According to PET-MAD-S 1.6 (machine-learned potential), cubic Ca4PoTe3 [Pm-3m, No. 221] has a modulus of rigidity (Hill average) of 26.05 GPa, an E_Hill of 64.18 GPa, a highest Gamma-point phonon wavenumber of the calculated cell of 165.8 1/cm, a formation energy referenced to the Fm-3m phases of CaPo and CaTe of 3.055 meV/atom, a Poisson's ratio (Voigt–Reuss–Hill average) of 0.232 and a polycrystalline longitudinal elastic wave velocity v_l of 3.975 km s⁻¹.
At the rVV10 level, AlGeTe3 [P-31m] shows a modulus of rigidity (Hill average) of 14.43 GPa, an E_Hill of 37.12 GPa, a C11 of 82.69 GPa, a C12 of 26.58 GPa and a C13 of 10.85 GPa.
According to SevenNet-0 (machine-learned potential), ilmenite-type lithium niobate [R-3, No. 148] has a modulus of rigidity (Hill average) of 31.10 GPa, an E_Hill of 82.08 GPa, a C11 of 158.8 GPa, a C12 of 78.15 GPa, a C13 of 27.68 GPa and a C33 of 119.4 GPa. As measured, LiNbO3 (R3c) has a Young's modulus of 170 GPa. As measured, LiNbO3 (trigonal, R3c) has a shear modulus of 66.86 GPa (single crystal, 298 K, Hill average of single-crystal constants, adiabatic, ultrasonic pulse).
At the PET-MAD-S 1.6 (machine-learned potential) level, tetragonal Ca3MgAg2 [P4/mmm, No. 123] shows a modulus of rigidity (Hill average) of 16.62 GPa, an E_Hill of 43.10 GPa, a C11 of 53.19 GPa, a C12 of 24.98 GPa, a C13 of 29.15 GPa and a C33 of 45.78 GPa.
At the PET-OMat-S (machine-learned potential) level, monoclinic NbCrMo4 [P2/m, No. 10] shows a modulus of rigidity (Hill average) of 94.32 GPa, an E_Hill of 248.9 GPa, a Poisson's ratio (Voigt–Reuss–Hill average) of 0.319, a polycrystalline longitudinal elastic wave velocity v_l of 6.138 km s⁻¹, a shear sound speed (polycrystalline) of 3.162 km s⁻¹ and a Debye temperature from elastic constants of 422.7 K.
At the PET-MAD-S 1.6 (machine-learned potential) level, monoclinic ordered Sr0.5Ca0.5N2 [C2, No. 5] shows a modulus of rigidity (Hill average) of 26.75 GPa, an E_Hill of 69.93 GPa and a Poisson's ratio (Voigt–Reuss–Hill average) of 0.307.
According to MACE-MPA-0 (machine-learned potential), ZnCu2Ag12 [Immm] has a modulus of rigidity (Hill average) of 23.30 GPa, an E_Hill of 64.06 GPa, a highest Gamma-point phonon wavenumber of the calculated cell of 154.4 1/cm, a formation energy referenced to the Immm phases of CuAg4 and ZnAg4 of -2.130 meV/atom, a Poisson's ratio (Voigt–Reuss–Hill average) of 0.375 and a polycrystalline longitudinal elastic wave velocity v_l of 3.473 km s⁻¹.
At the MACE-MPA-0 (machine-learned potential) level, triclinic MgGa2Se2Te2 [P1, No. 1] shows a modulus of rigidity (Hill average) of 16.86 GPa, an E_Hill of 42.87 GPa, a Poisson's ratio (Voigt–Reuss–Hill average) of 0.272, a polycrystalline longitudinal elastic wave velocity v_l of 3.421 km s⁻¹, a shear sound speed (polycrystalline) of 1.916 km s⁻¹ and a Debye temperature from elastic constants of 204.8 K.
At the MACE-MPA-0 (machine-learned potential) level, hexagonal Sr2AgPdNi8 [P-6m2, No. 187] shows a modulus of rigidity (Hill average) of 43.60 GPa, an E_Hill of 113.6 GPa, a C11 of 134.2 GPa, a C12 of 60.21 GPa, a C13 of 75.99 GPa and a C33 of 192.4 GPa.
According to PET-MAD-S 1.6 (machine-learned potential), Sc4RhPt2Zn [R-3m] has a modulus of rigidity (Hill average) of 46.45 GPa, an E_Hill of 123.8 GPa, a C11 of 196.2 GPa, a C12 of 93.31 GPa, a C13 of 80.01 GPa and a C33 of 207.5 GPa.
According to PET-OMat-S (machine-learned potential), monoclinic Rh2AsBi [P21/c, No. 14] has a modulus of rigidity (Hill average) of 37.34 GPa, an E_Hill of 100.7 GPa, a Poisson's ratio (Voigt–Reuss–Hill average) of 0.349, a polycrystalline longitudinal elastic wave velocity v_l of 3.869 km s⁻¹, a shear sound speed (polycrystalline) of 1.863 km s⁻¹ and a Debye temperature from elastic constants of 234.1 K.
According to DFT (PBEsol), NaRhS2 [P-3m1] has a modulus of rigidity (Hill average) of 37.21 GPa, an E_Hill of 95.50 GPa, a C11 of 153.6 GPa, a C12 of 57.07 GPa, a C13 of 41.37 GPa and a C33 of 96.50 GPa.
At the DFT (PBEsol) level, monoclinic ordered Mg0.5Hg0.5Te [C2/c, No. 15] shows a modulus of rigidity (Hill average) of 10.67 GPa, an E_Hill of 27.03 GPa and a Poisson's ratio (Voigt–Reuss–Hill average) of 0.267.
At the MACE-MPA-0 (machine-learned potential) level, monoclinic Mn2CoNi [C2/m, No. 12] shows a modulus of rigidity (Hill average) of 72.75 GPa, an E_Hill of 158.0 GPa, a highest Gamma-point phonon wavenumber of the calculated cell of 249.7 1/cm, a Poisson's ratio (Voigt–Reuss–Hill average) of 0.086, a polycrystalline longitudinal elastic wave velocity v_l of 4.433 km s⁻¹ and a shear sound speed (polycrystalline) of 2.984 km s⁻¹.
At the MACE-MPA-0 (machine-learned potential) level, YAu2Al2 [I4/mmm] shows a modulus of rigidity (Hill average) of 22.70 GPa, an E_Hill of 63.15 GPa, a C11 of 102.8 GPa, a C12 of 85.17 GPa, a C13 of 91.42 GPa and a C33 of 151.1 GPa.
At the DFT (PBEsol) level, trigonal Rb2KNb3O9 [P3m1, No. 156] shows a modulus of rigidity (Hill average) of 36.39 GPa, an E_Hill of 98.59 GPa, a C11 of 218.3 GPa, a C12 of 78.84 GPa, a C13 of 51.25 GPa and a C33 of 218.8 GPa.
At the PET-OMat-S (machine-learned potential) level, TiTaNb3C4 [Cm] shows a modulus of rigidity (Hill average) of 144.6 GPa, an E_Hill of 359.3 GPa, a highest Gamma-point phonon wavenumber of the calculated cell of 709.8 1/cm, a formation energy referenced to the I4/m phases of TiNb4C4 and TiTa4C4 of -1.088 meV/atom, a Poisson's ratio (Voigt–Reuss–Hill average) of 0.243 and a polycrystalline longitudinal elastic wave velocity v_l of 7.167 km s⁻¹.
At the PET-OMat-S (machine-learned potential) level, HfTiZrNi4Si4 [Imm2] shows a modulus of rigidity (Hill average) of 101.5 GPa, an E_Hill of 253.8 GPa, a highest Gamma-point phonon wavenumber of the calculated cell of 417.9 1/cm, a formation energy referenced to the Immm phases of Hf2ZrNi4Si4 and Ti2ZrNi4Si4 of 4.671 meV/atom, a Poisson's ratio (Voigt–Reuss–Hill average) of 0.250 and a polycrystalline longitudinal elastic wave velocity v_l of 6.465 km s⁻¹.
At the PET-MAD-S 1.6 (machine-learned potential) level, monoclinic ScAu8Ag2 [C2/m, No. 12] shows a modulus of rigidity (Hill average) of 25.23 GPa, an E_Hill of 70.20 GPa, a Poisson's ratio (Voigt–Reuss–Hill average) of 0.391, a polycrystalline longitudinal elastic wave velocity v_l of 3.011 km s⁻¹, a shear sound speed (polycrystalline) of 1.273 km s⁻¹ and a Debye temperature from elastic constants of 164.1 K.
According to PET-OMAD-S (machine-learned potential), monoclinic CuSnBiTe3 [P21/m, No. 11] has a modulus of rigidity (Hill average) of 14.92 GPa, an E_Hill of 38.85 GPa, a Poisson's ratio (Voigt–Reuss–Hill average) of 0.301, a polycrystalline longitudinal elastic wave velocity v_l of 2.682 km s⁻¹, a shear sound speed (polycrystalline) of 1.430 km s⁻¹ and a Debye temperature from elastic constants of 154.2 K.
At the SevenNet-l3i5 (machine-learned potential) level, MnCoPd2Ni8 [P-1] shows a modulus of rigidity (Hill average) of 60.79 GPa, an E_Hill of 162.8 GPa, a highest Gamma-point phonon wavenumber of the calculated cell of 283.0 1/cm, a formation energy referenced to the C2/m phases of CoPdNi4 and MnPdNi4 of -1.125 meV/atom, a Poisson's ratio (Voigt–Reuss–Hill average) of 0.339 and a polycrystalline longitudinal elastic wave velocity v_l of 5.156 km s⁻¹.
According to PET-OMat-S (machine-learned potential), CoPdNi2 [P4/mmm] has a modulus of rigidity (Hill average) of 83.02 GPa, an E_Hill of 217.2 GPa, a C11 of 333.6 GPa, a C12 of 84.39 GPa, a C13 of 152.4 GPa and a C33 of 253.9 GPa.
According to PET-MAD-S 1.6 (machine-learned potential), orthorhombic Ti2Mo2CN [Imm2, No. 44] has a modulus of rigidity (Hill average) of 91.05 GPa, an E_Hill of 239.1 GPa, a Poisson's ratio (Voigt–Reuss–Hill average) of 0.313, a polycrystalline longitudinal elastic wave velocity v_l of 6.920 km s⁻¹, a shear sound speed (polycrystalline) of 3.609 km s⁻¹ and a Debye temperature from elastic constants of 519.1 K.
At the DFT (PBEsol) level, tetragonal ordered In0.8Al0.2P0.8Sb0.2 [I-4m2, No. 119] shows a modulus of rigidity (Hill average) of 30.13 GPa, an E_Hill of 78.16 GPa, a C11 of 113.7 GPa, a C12 of 30.40 GPa and a C13 of 50.40 GPa.
At the PET-OMAD-S (machine-learned potential) level, Pd7InGe2 [I4/mmm] shows a modulus of rigidity (Hill average) of 50.81 GPa, an E_Hill of 137.7 GPa, a C11 of 211.6 GPa, a C12 of 134.4 GPa, a C13 of 128.7 GPa and a C33 of 213.3 GPa.
At the PET-OMat-S (machine-learned potential) level, cubic Ti8Mo4NiRh3 [Pm-3m, No. 221] shows a modulus of rigidity (Hill average) of 70.79 GPa, an E_Hill of 187.5 GPa, a highest Gamma-point phonon wavenumber of the calculated cell of 310.1 1/cm, a formation energy referenced to the Fm-3m phases of Ti2MoNi and Ti2MoRh of 2.942 meV/atom, a Poisson's ratio (Voigt–Reuss–Hill average) of 0.324 and a polycrystalline longitudinal elastic wave velocity v_l of 5.901 km s⁻¹.
At the MACE-MPA-0 (machine-learned potential) level, Ti2Au3 [P4/nmm] shows a modulus of rigidity (Hill average) of 58.10 GPa, an E_Hill of 155.5 GPa, a C11 of 192.6 GPa, a C12 of 152.8 GPa, a C13 of 128.0 GPa and a C33 of 242.0 GPa.
According to PET-OMat-S (machine-learned potential), orthorhombic Ir3Fe2Ni2 [Cmcm, No. 63] has a modulus of rigidity (Hill average) of 117.7 GPa, an E_Hill of 297.2 GPa, a highest Gamma-point phonon wavenumber of the calculated cell of 264.2 1/cm, a formation energy referenced to the I4/mmm phases of Ir3Ni4 and Ir3Fe4 of -39.13 meV/atom, a Poisson's ratio (Voigt–Reuss–Hill average) of 0.262 and a polycrystalline longitudinal elastic wave velocity v_l of 4.938 km s⁻¹.
According to MACE-MPA-0 (machine-learned potential), rhombohedral MgPb2Sn2S5 [R3m, No. 160] has a modulus of rigidity (Hill average) of 22.85 GPa, an E_Hill of 60.15 GPa, a C11 of 77.25 GPa, a C12 of 37.08 GPa, a C13 of 44.93 GPa and a C33 of 85.20 GPa.
According to EAM (force field), Pt2Pd5 [C2/m] has a modulus of rigidity (Hill average) of 61.58 GPa, an E_Hill of 170.3 GPa, a Poisson's ratio (Voigt–Reuss–Hill average) of 0.383, a polycrystalline longitudinal elastic wave velocity v_l of 4.659 km s⁻¹, a shear sound speed (polycrystalline) of 2.030 km s⁻¹ and a Debye temperature from elastic constants of 279.0 K.
At the rVV10 level, monoclinic ZrS2I2 [C2/m, No. 12] shows a modulus of rigidity (Hill average) of 9.96 GPa, an E_Hill of 25.43 GPa and a Poisson's ratio (Voigt–Reuss–Hill average) of 0.277.
According to PET-OMat-S (machine-learned potential), tetragonal CoRuNiGa3 [I4/mmm, No. 139] has a modulus of rigidity (Hill average) of 66.30 GPa, an E_Hill of 176.2 GPa, a highest Gamma-point phonon wavenumber of the calculated cell of 254.7 1/cm, a formation energy referenced to the P4/mmm phases of Co2NiGa3 and Ru2NiGa3 of -0.751 meV/atom, a Poisson's ratio (Voigt–Reuss–Hill average) of 0.329 and a polycrystalline longitudinal elastic wave velocity v_l of 5.299 km s⁻¹.